* wurtzite AlN in P63mc, Cr on Al's site, charge -2, spin 5/2, about C3v symmetry, nucleus: N with 3 Al at 1.82 Å and 1 Cr at 2.13 Å, 2.13 Å from the atom with the most spin: HSE06 hybrid DFT smallest-magnitude principal value of the ¹⁴N hyperfine tensor -1.19 MHz, ¹⁴N HFC principal value Aii (second largest in magnitude) -1.19 MHz, largest-magnitude principal component of the nitrogen-14 hyperfine interaction -1.98 MHz, core-polarization contribution to the ¹⁴N isotropic hyperfine coupling constant 0.04 MHz
* monoclinic HfO2 in P21/c, calcium-nitrogen pair (Ca_Hf–N_O), charge -2, spin 1/2, on the O site with 4 Hf at a mean 2.20 Å, about C1 symmetry, nucleus: N with 3 Hf at 2.14 to 2.19 Å and 1 Ca at 2.48 Å, part of the defect and with the most spin: HSE06 hybrid DFT smallest-magnitude principal value of the ¹⁴N hyperfine tensor -19.0 MHz, ¹⁴N HFC principal value Aii (second largest in magnitude) -19.6 MHz, largest-magnitude principal component of the nitrogen-14 hyperfine interaction 92.2 MHz, core-polarization contribution to the ¹⁴N isotropic hyperfine coupling constant -37.6 MHz
* β-Si3N4, palladium incorporated on the silicon sublattice (Pd_Si), charge +1, spin 1/2, about Cs symmetry, nucleus: N with 2 Si at 1.75 Å and 1 Pd at 1.83 Å, 1.83 Å from the atom with the most spin: HSE06 hybrid DFT smallest-magnitude principal value of the ¹⁴N hyperfine tensor 8.17 MHz, ¹⁴N HFC principal value Aii (second largest in magnitude) -11.9 MHz, largest-magnitude principal component of the nitrogen-14 hyperfine interaction 33.4 MHz, core-polarization contribution to the ¹⁴N isotropic hyperfine coupling constant -1.32 MHz
* wurtzite GaN in P63mc, Fe on Ga's site next to In on Ga's site, charge 0, spin 5/2, about Cs symmetry, nucleus: N with 2 Ga at 1.93 Å, 1 Fe at 1.95 Å and 1 In at 2.10 Å, 1.95 Å from the atom with the most spin: HSE06 hybrid DFT smallest-magnitude principal value of the ¹⁴N hyperfine tensor 4.67 MHz, ¹⁴N HFC principal value Aii (second largest in magnitude) 5.12 MHz, largest-magnitude principal component of the nitrogen-14 hyperfine interaction 7.60 MHz, core-polarization contribution to the ¹⁴N isotropic hyperfine coupling constant -1.60 MHz
* rutile SnO2 in P42/mnm, gallium-nitrogen pair (Ga_Sn–N_O), charge -1, spin 1/2, about C2v symmetry, nucleus: N with 1 Ga at 2.03 Å and 2 Sn at 2.11 Å, part of the defect and with the most spin: HSE06 hybrid DFT smallest-magnitude principal value of the ¹⁴N hyperfine tensor -10.4 MHz, ¹⁴N HFC principal value Aii (second largest in magnitude) -11.3 MHz, largest-magnitude principal component of the nitrogen-14 hyperfine interaction 114 MHz, core-polarization contribution to the ¹⁴N isotropic hyperfine coupling constant -43.0 MHz